Computed values

crystal	symmetry	case	theory	remark	result
Al vacancy on the Al/Ru-terminated (103) surface of Os2Al3-type Ru2Al3	-	unreconstructed surface, lowest-energy termination	PBEsol	the same calculation in r2SCAN missed its lab check on pure metals' adatoms; a lower path may exist; uses lower magnetic states in which it wasn't relaxed	migration barrier (across [010]) 1.85 eV; activation energy of diffusion, formation plus migration (across [010], stoichiometric crystal at 300 °C) 2.74 eV
InGaZnO4 quenched into the amorphous state at 270 K ps⁻¹	-	In atom (bonded to 6 O; 3.58 Å from the defect) at interstitial H (charge +1; as a hydroxyl; nearest metals Zn at 2.4 Å, In at 2.6 Å, Ga at 2.6 Å, In at 2.8 Å and In at 2.9 Å)	r2SCAN	such values missed their lab check, which had only other elements; a learned potential made the glass	quadrupole coupling C_Q of ¹¹⁵In -93 MHz; field-gradient asymmetry η 0.26
amorphous WO3 with 4.1 OH per nm² (a model of tungsten's native oxide)	-	reaction O-H* + Ru(EtCp)2 → O-Ru(EtCp)* + EtCpH (Ru(EtCp)2 = bis(ethylcyclopentadienyl)ruthenium) at a full inhibitor layer of acetic acid (bound by AcOH + OH* → C2H3O2* + H2O; 3.4 per nm²), less one molecule per cell,, 1.46 nm² cell, gas at 10 Pa	transition-state theory on rev-vdW-DF2//r²SCAN+rVV10	not checked against measurements; from a constrained structure, not a true saddle; its electronic state is in doubt; one patch of a glass that a learned potential made; with estimated vibrations	Arrhenius activation energy of the reaction from the adsorbed state (250 °C) 1.46 eV; log10 of the rate constant of the reaction from the adsorbed state in s⁻¹ (250 °C) -0.9
unsaturated bond on a Ga atom bonded to three N atoms, close to the interface of Al2SiO5 on GaN(0001)	-	0.9 Å into the GaN from interface 1, the Ga face, (0001), of GaN against Al2SiO5, total charge 0, reaction: Ga• + H2 → Ga-H + H	HSE06	one path at one site in one model; the end was held apart, and is no minimum; the released atom ends up bonded, not free; not checked against measurements	reverse barrier 0.17 eV; reaction energy (final less initial state) 0.43 eV
amorphous SiO2 between W(110) electrodes with 1.8 more O per nm²	-	mean line of the regular O atoms 3 to 5.5 Å from the metal in the amorphous SiO2 in a stack	PBEsol ΔSCF on r²SCAN geometries	one small model of the interface; the stack has a lower, rebuilt form; the oxide's binding energies are probably too high	core-level O 1s binding energy (from the Fermi level, calibrated to one measured line) 532.64 eV
Ru(0001) (clean surface)	-	ordered monolayer of the alcohol C4H10O (R-OH → RO* + ½ H2, R = butyl), grafting density 4.54 molecules/nm², 2 per simulation cell	rev-vdW-DF2	this kind of calculation missed its lab check	monolayer thickness (from the uncoated surface's top atom to the molecules', not counting H) 5.7 Å
step SiH4* + Br* → SiH3* + HBr* on Mo(110) with a preadsorbed Br coverage of 6.2 nm⁻²	-	slab area 1.12 × 10⁻¹⁴ cm² per cell	harmonic transition-state theory on r²SCAN+rVV10//rev-vdW-DF2	the same calculation in rev-vdW-DF2 missed its lab check on clean surfaces' barriers; an adsorbed state may be short-lived; it may split as it lands; the barrier may be too high, as the path starts above the reactants' lowest state; only an estimate, as no saddle converged; further bonds break past the saddle	log10 of the forward rate constant in s⁻¹ (200 °C, per site at unit coverages) -9.2; log10 of the forward rate constant in s⁻¹ (300 °C, per site at unit coverages) -4.9; log10 of the forward rate constant in s⁻¹ (400 °C, per site at unit coverages) -1.9
aqueous conversion of [WO2(HPO4)(H2PO4)(OH)(H2O)]²⁻ (distorted octahedral, singlet, ligand bound by 2 phosphoryl O, protonated at phosphoryl O ×3) to [WO2(H2PO4)(PO4)(H2O)]²⁻ (octahedral, singlet, ligand bound by 3 phosphoryl O, protonated at phosphoryl O ×2)	-	balanced by liquid water; ligand, in any protonation state: phosphate	ωB97M-V/SMD//B3LYP-D4 with no outer waters	not checked against measurements	standard Gibbs energy change at 25 °C 16.1 kJ/mol
4H-SiC (space group P6₃mc) in which Sb replaces 2.78% of the Si atoms (1.3×10²¹ cm⁻³)	-	r2SCAN cell dimensions of the dopant-free crystal, periodic neutral dopants, k site 4-fold coordinated by C, local point group 3m, spin-orbit effects excluded	TASK on r²SCAN geometries	not checked against measurements; another form is close in energy, and other methods may prefer it	dopant scattering potential for electrons (rms matrix element times cell volume, between states 0.79 Å⁻¹ apart and 0.40 eV from the band edge) 12 eV Å³
P21/c ZrO2 with 12.5% of the cations replaced by In and 12.5% by Nb	-	fully relaxed, single Zr24In4Nb4O64 SQS	LDA	not checked against measurements	theoretical band gap (counting any defect levels) 2.91 eV
gas-phase dissociative ionization e⁻ + MoMeF3 → MoF3 + CH3⁺ + 2 e⁻	-	-	ωB97M-V//ωB97X-D3(BJ)	not checked against measurements	thermochemical threshold energy at 0 K 11.99 eV
unsupported (110) nanosheet of 3 cation layers taken from the Pbcn polymorph of GeO2 (isostructural with α-PbO2)	-	indexed with a = 4.3 Å, b = 5.3 Å, c = 4.8 Å, no adsorbates	r²SCAN+rVV10	this method missed its lab check	change from the bulk in the spacing between cation layers 1 and 2 (counted from the surface, mean of both faces) -1.0 %
I-loss step HfNI(a) → HfN(a) + I(a) on the Hf/N-terminated HfN(100) slab	-	-	rev-vdW-DF2	this method puts whole depositions too far uphill; the program warned about an electronic state	reaction energy (each species adsorbed separately) 0.33 eV
CsCl-type AuMg	-	orientation-averaged, single crystal, diffuse surface scattering (p = 0)	PBEsol + a Boltzmann size-effect model	not checked against measurements; its bulk resistivity comes from a calculation that missed its lab check	thin-film resistivity at 295 K (5 nm thick) 13.8 μΩ cm; thin-film resistivity at 295 K (10 nm thick) 9.86 μΩ cm; thin-film resistivity at 295 K (20 nm thick) 7.71 μΩ cm; thin-film resistivity at 295 K (50 nm thick) 6.37 μΩ cm
SiF2CH3(ads) → CH3(ads) + SiF2(ads) on mixed-terminated (Co/Si) CoSi(100)	-	-	RPBE//rev-vdW-DF2	not checked against measurements	reaction energy (each species adsorbed separately) 0.42 eV
gas-phase dissociative ionization e⁻ + ZnMe2(NCMe) → ZnMe2⁺ + MeCN + 2 e⁻	-	NCMe: acetonitrile	PBE0-D3(BJ)//ωB97X-D3(BJ)	not checked against measurements	thermochemical threshold energy at 0 K 8.96 eV
clean Mo(110) vs. a-Si3N4 bearing 4.3 NH2/nm² and 4.3 NH/nm²	-	initial uptake of MoO2Br2 after the inhibitor aniline (100 Pa; a layer with a one-molecule gap in each cell wherever it stays), precursor partial pressure 10 Pa	transition-state theory on optB88-vdW//r²SCAN+rVV10 (no better than guessing on published processes)	r2SCAN+rVV10 missed its lab check on sticking probabilities; first steps on ideal surfaces, not a film's selectivity; one patch of a glass that a learned potential made; the slab has a lower form; this approach missed its lab check on selectivity; uptake on Mo(110) may be too high	log10 of the uptake rate on Mo(110) over that on Si3N4 (250 °C) 0.0; log10 of the uptake rate on Mo(110) over that on Si3N4 (400 °C) 0.0; log10 of the uptake rate on Mo(110) over that on Si3N4 (550 °C) 0.1
gas-phase reaction Hf(NCO)(NMe2)3 → Hf(NMe2)3 + NCO	-	-	CCSD(T)//PBE0-D3(BJ)	not checked against measurements	bond dissociation enthalpy at 298 K 551.7 kJ/mol
GaN(10-10) with Ga-NH2 and N-H surface groups, one on each top Ga and N atom	-	reaction N-GaMe2* + NH3 → N-GaMe(NH2)* + CH4 (co-reactant's ligand exchange; following N-H* + GaMe3 → N-GaMe2* + CH4; the grafted Ga is bonded to one N and one NH2 of the surface), slab model with a 0.99 nm² lateral cell	transition-state theory on HSE06-D3(BJ)//r²SCAN+rVV10	r2SCAN+rVV10 missed its lab check on barriers	log10 of the rate of crossing the barrier in s⁻¹ (from the gas at 1 Torr, per free site, 100 °C) -18.1; log10 of the rate of crossing the barrier in s⁻¹ (from the gas at 1 Torr, per free site, 200 °C) -13.5; log10 of the rate of crossing the barrier in s⁻¹ (from the gas at 1 Torr, per free site, 300 °C) -10.5; log10 of the rate of crossing the barrier in s⁻¹ (from the gas at 1 Torr, per free site, 400 °C) -8.3; log10 of the rate constant of crossing the barrier in s⁻¹ (from the adsorbed state, 100 °C) -13.8; log10 of the rate constant of crossing the barrier in s⁻¹ (from the adsorbed state, 200 °C) -8.0
organosilicate glass (SiCOH) with two methyl groups to three Si (modelled as Si27C18O45H54)	-	one CO2 molecule, at one cell's lowest site, centred 2.65 Å from the nearest atom of the undisturbed glass, closest contact O to H 2.66 Å, at rest	r²SCAN+rVV10	the glass is a bond-switching model	harmonic wavenumber of the guest with the glass held still (7th highest mode) 90 cm-1; harmonic wavenumber of the guest with the glass held still (8th highest mode) 70 cm-1; harmonic wavenumber of the guest with the glass held still (9th highest mode) 60 cm-1
the reaction Ti(NH3)I4* → Ti(NH2)(HI)I3* on N/Ti-terminated TiN(100)	-	-	rev-vdW-DF2	this method puts whole depositions too far uphill; a pose with a barely broken bond is lower	reaction energy (each species adsorbed separately) 2.17 eV
adsorbate-free Rh (111) facet	-	N atom (in C4H12N2Si; bonded to 2 C and Si, and to Rh of the surface) of reacted SiH2(NMe2)2 (split into C4H12N2Si (on Rh) and 2 × H (on Rh)), coverage = 1.01/nm2	PBEsol ΔSCF on r²SCAN+rVV10 geometries	not checked against measurements; other products may be lower	core-level N 1s binding-energy shift (relative to N bonded to 2 C and Si in gaseous SiH2(NMe2)2, after adding the adsorbate-free surface's work function) 0.16 eV
the aqueous cleavage of the Si-O bond of Si(OSiH3)2Cl-OSiH3 (a cluster model of SiO2) by water	-	3 further explicit waters, in pure water, associative path	PBE0-D3(BJ)/SMD//B3LYP-D4	this method missed its lab check	Gibbs energy of the reactant complex relative to the separated reactants (25 °C) 26.6 kJ/mol; Gibbs energy of the first transition state relative to the separated reactants (Si-O forms, 25 °C) 53.4 kJ/mol; Gibbs energy of the first intermediate relative to the separated reactants (adduct, 25 °C) 41.9 kJ/mol; Gibbs energy of the second transition state relative to the separated reactants (H transfer, 25 °C) 64.5 kJ/mol; Gibbs energy of the second intermediate relative to the separated reactants (adduct, 25 °C) 56.8 kJ/mol; Gibbs energy of the third intermediate relative to the separated reactants (adduct, 25 °C) 51.7 kJ/mol
the aqueous cleavage of the B-O bond of B(OH)2-OSi(OH)3 (a cluster model of borosilicate glass) by H2PO4⁻	-	3 further explicit waters, etchant at 1 mol/L, associative path	ωB97M-V/SMD//B3LYP-D4	this method missed its lab check	Gibbs energy of the reactant complex relative to the separated reactants (25 °C) -3.3 kJ/mol; Gibbs energy of the first transition state relative to the separated reactants (B-O forms, 25 °C) 19.9 kJ/mol; Gibbs energy of the first intermediate relative to the separated reactants (adduct, 25 °C) 8.0 kJ/mol; Gibbs energy of the second intermediate relative to the separated reactants (adduct, 25 °C) 33.8 kJ/mol; Gibbs energy of the product complex relative to the separated reactants (25 °C) 6.7 kJ/mol
clean C54-TiSi2(001) surface	-	Hf(NO3)4 adsorbed, 1.57 nm² of surface per supercell	RPBE//r²SCAN+rVV10	not checked against measurements; a lower, reacted state exists; a structure isn't fully relaxed; includes a rearrangement of the surface; its electronic state is in doubt; the slab has a lower form	molecular adsorption energy (negative if bound) -1.36 eV
ZrHg3	Pm-3m	r2SCAN structure	PBEsol	the lattice has imaginary phonons at 295 K in one or more functionals	mean Fermi velocity 5.01 ×10⁵ m/s
amorphous oxide with a metal composition of In:Ga:Zn = 5:1:3	-	O atom (neighbours In at 2.07 Å (which has 6 O), Zn at 2.15 Å (5 O), In at 2.23 Å (6 O), In at 2.34 Å (6 O)), pristine, quenched model 2, 1 eV broadening, energies calibrated against the measured ZnO peak	LAK with a full core hole on r²SCAN geometries	such values missed their lab check; a learned potential made the glass	onset of the O K-edge absorption (where the cross-section reaches 0.25 Mb) 531.15 eV; centroid of the O K-edge absorption (over 528 to 548 eV) 537.93 eV; peak energy of the O K-edge absorption (1st of 2 peaks) 532.6 eV; peak energy of the O K-edge absorption (2nd of 2 peaks) 538.7 eV
amorphous SiO2 with a methylated surface, used as a model of SiOCH, having 2.8 Si-CH3 and 1.4 OH per square nanometer	-	reaction Ru(chd)(CO)3 → Ru(chd)(CO)2* + CO (Ru(chd)(CO)3 = tricarbonyl(1,3-cyclohexadiene)ruthenium), cell footprint 1.45 nm², gas pressure set to 10 Pa	transition-state theory on rev-vdW-DF2//r²SCAN+rVV10	not checked against measurements; one patch of a glass that a learned potential made; the slab may have a lower form; with estimated vibrations	Arrhenius activation energy of desorption of the gaseous product (250 °C) 0.30 eV; log10 of the rate constant of desorption of the gaseous product in s⁻¹ (250 °C) 11.7
gaseous Ta(OMe)4	-	name: tetramethoxotantalum	ωB97M-V//ωB97X-D3(BJ)	-	change in the cation's energy on relaxing from the neutral's geometry -2.03 eV; change in the anion's energy on relaxing from the neutral's geometry -0.47 eV
2H-MoTe2 (space group P63/mmc) with As replacing 2.08% of the Te atoms (5.4×10²⁰ cm⁻³)	-	bulk layered compound, periodic impurities in the neutral charge state, lattice vectors from r2SCAN+rVV10 before doping, SOC off	r²SCAN on r²SCAN+rVV10 geometries	not checked against measurements	Fermi level below the valence band edge (undoped host with as many holes in rigid bands) 0.139 eV; density of states at the Fermi level (undoped host with as many holes in rigid bands) 8.1e+21 per eV per cm³
amorphous In-Ga-Zn oxide (In:Ga:Zn = 1:3:6)	-	O atom (bonded to 2 Ga and 2 Zn; to 2 Ga and 1 Zn without the defect; 3.62 Å from the defect) at interstitial H (charge -1; as H on metal; nearest metals Ga at 1.7 Å, Zn at 1.8 Å, Ga at 2.2 Å, Ga at 2.6 Å and In at 3.5 Å)	r2SCAN	such values missed their lab check; a learned potential made the glass; usually not the lowest form at this charge	quadrupole coupling C_Q of ¹⁷O -4.19 MHz; field-gradient asymmetry η 0.69
freestanding ZrO2 membrane with (011) faces and 7 cation layers, derived from the polar oIII polymorph (Pca2_1)	-	polar axis ∥ c, adsorbate-free	r²SCAN+rVV10	not checked against measurements; it may have no barrier to the lower form; only metastable; the k-mesh can miss a band edge	ionisation energy (polarization's positive face) 4.62 eV; ionisation energy (polarization's negative face) 6.25 eV; electron affinity (polarization's positive face) 1.89 eV; electron affinity (polarization's negative face) 3.51 eV; theoretical band gap (counting any surface states) 2.74 eV